First-principles data

wurtzite aluminum arsenide [P6_3mc], (11-20) face, slab thickness = 8.0 Å | PBE+D3(BJ)-ATM | EA: 3.82 eV [experiment: AlAs (F-43m): electron affinity = 3.5 eV (approximate value)]
β-tin Si [I41/amd], neutral H interstitial, 32-atom cell | LDA (remark: doubtful: the k-mesh, or the interpolation on it, may be too coarse) | D(E) averaged from about 0.4 eV below to about 0.4 eV above EF: 0.385 states/eV per atom
SnCuO2 [P4mm] | LDA (remark: doubtful: it relaxed to a cell whose proportions differ from the given one's by over 8%) | D(E) averaged from about 0.2 eV below to about 0.2 eV above EF: 0.470 states/eV per atom | mean carrier speed at the Fermi energy: 3.329 10⁵ m/s
rock-salt tin telluride, (001) face, slab thickness = 12.5 Å | PBEsol | EA: 3.58 eV [experiment: SnTe (Fm-3m): electron affinity = 4.2 eV (8e+20 carriers per cm³, from Al-Al2O3-SnTe junction, tunnelling)]
B2 nickel monoaluminide [Pm-3m], (110) face, slab thickness = 12.1 Å | PBEsol | D(E) averaged from about 0.2 eV below to about 0.2 eV above EF: 0.446 states/eV per atom
Al2InPAs2 [Cm], (010) face, slab thickness = 6.1 Å | SevenNet-0+D3(BJ) (machine-learned potential) | surface energy: 0.84 J/m^2
NaCl-type ytterbium monosulfide, (001) face, slab thickness = 17.0 Å | r2SCAN (remark: doubtful) | mean nearest-neighbour distance: 2.750 Å | minimum nearest-neighbour distance: 2.700 Å
GeSi5 [Imm2], (100) surface, 3.9 Å film, hydrogen-capped | PBE | E_vac − E_VBM: 4.97 eV
cupric oxide (CuO) [P4_2/mmc], (101) face, slab thickness = 10.0 Å | PBE | D(E) averaged from about 0.2 eV below to about 0.2 eV above EF: 0.561 states/eV per atom
MoHfAs4 [Cm], (010) face, slab thickness = 6.7 Å | optB88-vdW (remark: doubtful: it includes the strain energy of another functional's geometry) | surface energy: 1.54 J/m^2
ordered RuSbTe0.5S0.5 [P2_1] | PBE | computed direct gap Eg,dir: 0.782 eV
ordered Nb0.5Ta0.5Si [Pmm2], arsenic replacing silicon (next to 2 Nb, 6 Si and 4 Ta), 25% As doping | PBEsol | lattice constant a: 3.261 Å | lattice parameter b: 3.804 Å | unit-cell parameter c: 5.192 Å | mean distance between the dopant and its 12 nearest neighbours: 2.883 Å | per-atom volume change ΔV/V0: 3.010 %
wurtzite SiGe [P63mc], (11-20) surface, 3.9 Å film, hydrogen-capped | RPBE | E_vac − E_VBM: 5.45 eV
NiFeSe2 [P-3m1], (11-20) face, slab thickness = 5.4 Å | PBEsol (remark: doubtful) | D(E) averaged from about 0.2 eV below to about 0.2 eV above EF: 1.169 states/eV per atom
Sb2SeTe2 [C2/m] | PET-MAD-S 1.6+D3(BJ) (machine-learned potential) | formation energy from the elements: -0.18 eV/atom
AlGa2Nb3N8 [Pm] | SevenNet-l3i5 (machine-learned potential) | Hill-averaged shear modulus GH: 31.94 GPa | Hill-averaged Young's modulus: 85.60 GPa | highest zone-center phonon frequency of the computed cell: 857.7 cm-1 | enthalpy of mixing ΔH_mix from the Pm end members Ga3Nb3N8 and Al3Nb3N8: -3.535 meV atom⁻¹ | Voigt-Reuss-Hill Poisson ratio ν_VRH: 0.340 | polycrystalline P-wave velocity: 5.312 km/s
ordered In0.25Ga0.75Te0.5Se0.5 [P3m1] | PBE+D3(BJ) | C13: 12.23 GPa | C33: 34.44 GPa | C44: 11.20 GPa | Voigt-Reuss-Hill Poisson ratio ν_VRH: 0.244
bct C [I4/mmm] | HSE06 | computed direct gap Eg,dir: 5.975 eV [experiment: C (diamond, Fd-3m): smallest direct gap = 7.5 eV (approximate)]
4H-tin diselenide, 2D sheet, 5-layer stack | LDA (remark: doubtful) | EA: 5.83 eV [experiment: SnSe2 (P-3m1): electron affinity = 5.18 eV (n-type)]
beta-silicon nitride, (0001) face, slab thickness = 4.4 Å | LDA (remark: doubtful: it includes the strain energy of another functional's geometry) | surface energy: 3.21 J/m^2 [experiment: Si3N4 (phase not stated): mean surface energy = 1.8 J/m² (clean powder)]
ZnYAsO [P4/nmm], (100) face, slab thickness = 5.9 Å | PBE | E_vac − E_VBM: 3.51 eV
ZrSnN2Cl2 [C2/m], sheet, 1 layer | PBE+D3(BJ) | computed direct gap Eg,dir: 1.646 eV
15R-SiC [R3m], P substituting for Si (site 4 of 5), 1 in 20 | PBE | computed largest gap near EF: 1.693 eV | computed occupied-unoccupied gap: 0.000 eV [experiment: undoped SiC (15R, R3m): band gap = 3.0 eV (indirect)]
Ga4BiSb3 [I4mm] | LDA | formation energy from the elements: 0.05 eV/atom
MnCaSi [P4/nmm], (100) face, slab thickness = 5.8 Å | LDA | magnetic moment: 0.54 μB per atom
Sc, (111) film, about 8 Å thick | r2SCAN | lattice constant a: 3.289 Å | mean nearest-neighbour distance: 3.253 Å | thickness d from the bottommost to the topmost atom: 5.284 Å
zinc-blende tantalum carbide, (110) face, slab thickness = 8.4 Å | LDA | mean nearest-neighbour distance: 2.022 Å | height difference between the highest and lowest nuclei in the film: 6.853 Å | minimum nearest-neighbour distance: 1.997 Å
Zn2CuNi [Pmmm], (110) face, slab thickness = 8.3 Å | PBEsol | work function: 4.84 eV
NiSi2 [Fm-3m] | PBEsol | D(E) averaged from about 0.2 eV below to about 0.2 eV above EF: 0.305 states/eV per atom | mean carrier speed at the Fermi energy: 6.878 10⁵ m/s
B1 magnesium oxide, neutral oxygen-site vacancy, 54-atom supercell, Mg-rich conditions | PBE | formation enthalpy: 1.23 eV
ordered Ta0.75Nb0.25N [Cmm2] | PET-MAD-S 1.6+D3(BJ) (machine-learned potential) | B0: 276 GPa
Ti2CN [R-3m] | r2SCAN | D(E) averaged from about 0.4 eV below to about 0.4 eV above EF: 0.317 states/eV per atom